Simulation summary

formula & space group & case & method & remark & result \\
\hline
cobalt(II) selenide & R$\bar{3}$m & isolated sheet, 4 ML & r²SCAN+rVV10 & - & mean NN distance 2.263 Å; out-of-plane distance between the outermost atoms 21.57 Å; average interlayer spacing 6.172 Å \\
2H-SnS2 & P-3m1 & Bi substituting for Sn, 1 in 9 & r²SCAN+rVV10 & doubtful: it includes the strain energy of another functional's geometry & energy of substitution 1.57 eV \\
LaH$_{2}$I & P$\bar{3}$m1 & - & r²SCAN+D3(BJ)+SOC & - & volume 20.8 A^3/atom \\
ordered Ba$_{0.5}$Ca$_{0.5}$As & P$\bar{6}$m2 & (11$\bar{2}$0) face, film 14.2 angstroms in thickness & TASK & - & calculated bandgap 0.38 eV \\
ordered Ta$_{0.5}$Nb$_{1.5}$O$_{5}$ & P1 & - & DFT-HSE06 & - & unit-cell parameter a 3.820 Å; b-axis length 6.709 Å; c lattice constant 7.898 Å \\
MgTi$_{4}$O$_{8}$ & F$\bar{4}$3m & (001) face, film 4.2 angstroms in thickness & BEEF-vdW & doubtful: it includes the strain energy of another functional's geometry & E$_{surf}$ 0.64 J/m² \\
Zr2MoSi6 & C222 & - & DFT-PBEsol & - & density of states within about 0.2 eV of the Fermi energy 0.259 states/eV per atom; Voigt–Reuss–Hill shear modulus 122.0 GPa; Young's modulus E in the Hill approximation 292.7 GPa; VRH Poisson's ratio 0.199; longitudinal sound speed in the polycrystalline material 7.722 km/s; transverse sound velocity v$_{t}$ of the polycrystalline aggregate 4.733 km/s \\
Rb$_{2}$PBr$_{5}$ & I4mm & (100) face, film 15.4 angstroms in thickness & mBEEF & doubtful: it includes the strain energy of another functional's geometry & E$_{surf}$ 0.11 J/m² \\